Calculated properties

1. sulfur in 2-micron silicon with a doping level of 1.2E15/cm³: VASP (PBE, one k-point) first defect level above the valence band maximum 0.350 eV, depth of the last level below the conduction band edge 0.451 eV, log₁₀ Jd -16.8 A/cm²